{"formula": "K2CuCl3", "sg": "Pnma", "xc": "r²SCAN+rVV10", "effective mass of holes in the b direction [m_0]": 1.9, "effective hole mass along the crystallographic c axis [m_0]": 46}
{"formula": "HfTi2NiRh2Al3", "sg": "Amm2", "xc": "r²SCAN", "elastic stiffness C11 [GPa]": 231, "elastic stiffness C12 [GPa]": 119, "elastic stiffness C13 [GPa]": 118, "elastic stiffness C22 [GPa]": 275, "elastic stiffness C23 [GPa]": 125, "elastic stiffness C33 [GPa]": 270}
{"formula": "In12GaSn3", "sg": "P4/mmm", "xc": "r²SCAN", "intensity reflection coefficient at 450 nm [%]": 88, "intensity reflection coefficient at 550 nm [%]": 89, "intensity reflection coefficient at 633 nm [%]": 88, "intensity reflection coefficient at 650 nm [%]": 87}
{"formula": "Be3Mn4Si3O12Te", "sg": "P-43n", "xc": "HSE", "theoretical smallest direct gap [eV]": 4.43, "theoretical band gap in the presence of spin-orbit coupling [eV]": 4.32}
{"formula": "LiMoO2", "sg": "C2/m", "xc": "r²SCAN+U", "principal component of the electric field gradient at the lithium site [×10²¹ V/m²]": 0.111, "η of the EFG at Li": 0.91, "magnitude of the Li quadrupole coupling constant [MHz]": 0.108, "highest Li NQR frequency [MHz]": 0.061, "principal component of the electric field gradient at the molybdenum site [×10²¹ V/m²]": 1.13, "η of the EFG at Mo": 0.68}
{"formula": "SrNi2Ga5", "sg": "Immm", "xc": "r²SCAN", "bulk modulus B0 [GPa]": 80}
{"formula": "ordered Ga0.5Al0.5F3", "sg": "R-3", "xc": "r²SCAN+SOC", "valence-band spin-splitting energy [meV]": 0.00, "spin-splitting coefficient αVB [eV Å]": 0.00, "spin splitting of the conduction band [meV]": 0.00, "spin-splitting parameter α of the conduction band [eV Å]": 0.00}
{"formula": "C13H9ClF5N", "sg": "Pc", "xc": "r²SCAN+rVV10", "effective hole mass along the crystallographic c axis [m_0]": 21, "effective mass of holes in the b direction [m_0]": 22}